First-principles data

TiMoCSi [Pmm2] by PET-MAD-S 1.6 (machine-learned potential) -> bulk modulus K 183 GPa
PbO [Pnma, no. 62], (100) in-plane biaxial strain of -1% by r2SCAN+rVV10 -> perpendicular strain ε⊥ along the (100) normal 0.805 %
AgLiS [Pmn2₁, no. 31] by DFT-LDA -> cell volume per atom 17 Å³/atom
ZnIn [Pmmn, no. 59] by HSE -> cell volume per atom 21 Å³/atom